First-principles data

* a-InGaZnO₄ at a low density of 5.24 g/cm³, O atom (bonded to 2 Ga and 1 Zn; 2.93 Å from the defect) at an O vacancy holding one H (charge -1; as H on metal; the missing O was bonded to 2 Ga and 2 Zn; nearest metals Ga at 1.8 Å, Zn at 2.5 Å, Ga at 2.9 Å, In at 3.3 Å and Zn at 3.5 Å): DFT-r2SCAN (remark: not checked against measurements; a learned potential made the glass; it may ionize in a larger cell; metals trap two of the electrons, and in HSE06 such forms are almost never as stable as charge +1; includes a lasting rearrangement of the glass; without the cell's charged background, about 0.2 eV higher per unit of positive charge; with the core hole its sign may differ) initial-state O 1s binding-energy shift (relative to its element's mean in the defect-free film) 0.31 eV, initial-state O 1s binding-energy shift (relative to the same atom without the defect) -0.08 eV